DFT results

## ScCu2GaO4 (P-3m1), -1.5% biaxial strain in the (0001) plane
GGA-PBE results
a: 3.087 Å
length of lattice vector c: 11.58 Å
crystal density: 5.313 g/cm3
average nearest-neighbor distance ⟨d_NN⟩: 1.905 Å
smallest first-neighbour distance of gallium: 2.041 Å
longest center-to-vertex distance in the Ga coordination polyhedron: 2.041 Å

## HfSn3Se8 (P-3m1), -3.6% biaxial strain in the (0001) plane
GGA-PBE results
remark: doubtful: the gap is so narrow that the bands may be crossed or inverted
theoretical VBM–CBM gap: 0.08 eV